Simulation summary

derived from AMSET without the carriers' screening of phonons (r2SCAN's bands fitted to HSE06's, with spin-orbit coupling), and from the phonons' Boltzmann equation (r2SCAN) predicts that sodium strontium niobium phosphide (Na5SrNbP4) (Cmc21, #36) (temperature: 300) has a peak p-type ZT at 900 K with the lattice thermal conductivity scaled from 300 K of 0.28.

derived from AMSET without the carriers' screening of phonons (r2SCAN's bands fitted to HSE06's, with spin-orbit coupling), and from the phonons' Boltzmann equation (r2SCAN+rVV10) gives the Na-Mg-Bi compound NaMgBi (P4/nmm, #129) (temperature: 300) a peak p-type ZT at 900 K with the lattice thermal conductivity scaled from 300 K of 0.83.